Calculated properties

According to r²SCAN, BaLa2MgS5 (I4/mcm) has a formation energy per atom of -2.33 eV atom⁻¹.

At the HSE06 level, Pb5Sn2Se7 (#71) (Immm order with 48% unlike pairs) shows a computed band gap of 0.36 eV.

At the SG4 level, WAl8 (#139) shows a mean atomic volume of 15.7 Å³ per atom.

According to r²SCAN, ScTiRu6B (#119) has an a of 5.597 Å, a unit-cell parameter c of 7.942 Å, a theoretical density of 9.479 g cm⁻³ and a mean NN distance of 2.244 Å.

According to r2SCAN+D3(BJ), MoReS2Te2 (#8) has a mean atomic volume of 21.5 Å³ per atom.

At the r2SCAN+D4 level, La2Te2S (#166) (+3% biaxial strain in the (0001) plane, other dimensions held) shows a hole eff. mass (directional harmonic avg.) of 1.442 m_e, a ΔE vs. the undeformed cell of 13.55 meV per atom and an average in-plane stress (σxx + σyy)/2 (tensile > 0) of 1.879 GPa.

At the r2SCAN+D3(BJ) level, VClBr3 (#31) (at 1 GPa) shows a distance from Cl to its farthest first-shell neighbor of 2.135 Å and a volume strain εV of -8.394 %.

At the LDA level, MnPd2PtNi4 (P4/mmm) shows a D(E) averaged from about 0.2 eV below to about 0.2 eV above EF of 1.704 states/eV per atom, a spin polarisation of the electronic states near the Fermi level of -19.11 % and a largest local magnetic moment (spin contribution) of 3.170 Bohr magnetons.